DFT results

Q: What does MACE-MPA-0 (machine-learned potential) give for In₂Ca₂Sr₂N [I4₁/amd, No. 141] (remark: without LO-TO splitting)?
A: The ω_max(Γ) is 336 cm-1.

Task: estimate the PET-MAD-S 1.6 (machine-learned potential) result for Li₂KF₃ [I4/mmm, No. 139] (remark: without LO-TO splitting).
Answer: ω_max(Γ) 499 cm-1